orthorhombic In3Rh4Sc (space group #47) by MS-PBEl → electronic DOS in a window of about ±0.2 eV centered on the Fermi energy 0.286 states/eV per atom
hexagonal Zr4GeC2Se (space group #187) by LDA → electronic DOS in a window of about ±0.2 eV centered on the Fermi energy 0.366 states/eV per atom